| formula | space group | case | theory | result |
|---|---|---|---|---|
| NbFeGa$_5$ | P4/mmm | fixed ZrFeGa$_5$ cell | SOGGA | spectral reflectance at 589 nm 48.64 %; refractive index at 589 nm 3.106; imaginary part of the refractive index at 589 nm 2.707; refractive index at 193 nm 1.167; imaginary part of the refractive index at 193 nm 3.001 |
| Ba$_2$PtCuAl$_4$ | Amm2 | - | SevenNet-l3i5 (machine-learned potential) | bulk elastic modulus 48 GPa |